First-principles data

* rhombohedral lanthanum aluminum oxide, Fe substitutional on Al (Fe_Al), 1 out of 8: DFT-PBE net spin moment of the cell 5 μB, largest spin moment on one atom 4.112 μB